tetragonal RbNa2CuO2 (space group I4/mmm) (on the lattice of CsNa2CuO2) was studied in hybrid DFT (HSE06), where its theoretical direct gap Eg,dir equals 3.704 eV.
trigonal Na3In3SeS5 (space group P31m) was studied in DD-r²SCANH, where its theoretical direct gap Eg,dir equals 3.485 eV.
Within DFT (r2SCAN), orthorhombic PbGeSiN4 (space group Imma) is found to have a theoretical direct gap Eg,dir of 0.576 eV.
Within r²SCAN+D3(BJ)-ATM+SOC, monoclinic Hf2SnS4TeSe (space group Cm) (remark: doubtful: the gap is so narrow that the bands may be crossed or inverted) is found to have a theoretical direct gap Eg,dir of 0.875 eV.
Within PBE0, monoclinic K2HfCl2I4 (space group C2/m) is found to have a theoretical direct gap Eg,dir of 3.903 eV.
Within DSH, trigonal Na2LaAgI6 (space group P-3m1) is found to have a theoretical direct gap Eg,dir of 5.648 eV.
Within SCAN, β-SrCN2 (space group R-3m) is found to have a theoretical direct gap Eg,dir of 4.355 eV.
tetragonal BaYF5 (space group P4/mmm) was studied in hybrid DFT (HSE06), where its theoretical direct gap Eg,dir equals 8.793 eV.